Computed values

Task: estimate the DFT (r2SCAN) result for the (01-12) surface of Ag2Ta4O11 [R-3c].
Answer: surface energy γ 1.2 J/m²

Task: estimate the DFT (r2SCAN) result for the (0 0 1) surface plane of triclinic O$_{28}$Ru$_{8}$Sr$_{5}$ [P$\bar{1}$, #2].
Answer: surface energy γ 0.3 J/m²

Task: estimate the r²SCAN+rVV10 result for the (0001) surface of CeThO4 [P-3m1].
Answer: surface energy γ 0.6 J/m²

Task: estimate the r²SCAN+rVV10 result for the (331) surface of PdPtIn2 [Fm-3m].
Answer: surface energy γ 1.2 J/m²